Sr3IrC3P2N [Pm] by DFT (r2SCAN) → volume 21.7 Å^3/atom
Ti2ReGa2 [P4/mbm] by vdW-DF3-opt1 → electronic density of states near the Fermi level (within about 0.2 eV) 0.401 states/eV per atom
MgCdHg4S2Se4 [P1] by MACE-MPA-0 (machine-learned potential) → G_VRH 13.85 GPa, aggregate Young's modulus Y (VRH) 37.44 GPa, Hill-averaged Poisson ratio 0.351, longitudinal acoustic velocity (polycrystalline average) 3.093 km s⁻¹, aggregate shear-wave velocity VS 1.481 km s⁻¹, Debye temperature (elastic) 161.6 K
InBi [P4/nmm], +4.5% biaxial strain in the (100) plane by DFT-PBEsol → frequency of the lowest Γ-point optical mode (negative values denote imaginary frequencies) 37.11 cm⁻¹
Pb3SeTe2 [P-3m1] by WC → calculated minimum direct band gap 0.587 eV
Pt5Ag3 [Amm2], +1% biaxial strain parallel to (001) by PET-OMat-S (machine-learned potential) → energy difference ΔE with respect to the unstrained lattice 2.422 meV per atom, average in-plane stress (σxx + σyy)/2 (tensile > 0) 2.396 GPa
Be2CdSe3 [Cc], using the Be2ZnSe3 cell parameters by DFT (r2SCAN) → calculated bandgap energy 2.96 eV
ErOH [F-43m] by MACE-MPA-0 (machine-learned potential) (remark: doubtful: the cell is unstable against strain in DFT) → longitudinal acoustic velocity (polycrystalline average) 5.014 km s⁻¹, aggregate shear-wave velocity VS 2.799 km s⁻¹, Debye temperature (elastic) 412.2 K